{"compound": "trigonal barium silicide", "space_group": "No. 164", "system": "(11-20) surface, 8.2 Å thick", "method": "LDA", "DOS within ~0.2 eV of EF [states/eV per atom]": 0.401}
{"compound": "PtNiCuAl₃", "space_group": "No. 99", "system": "neutral antisite Al on the Ni sublattice (Al(Ni)), 24-atom host supercell", "method": "r2SCAN", "DOS within ~0.4 eV of EF [states/eV per atom]": 0.248}